Computed values

According to PET-MAD-S 1.6 (machine-learned potential), ScRhPt₂ [P4/mmm] has a lowest Γ-point phonon frequency excluding acoustic modes (imaginary reported as negative) of 116.8 1/cm.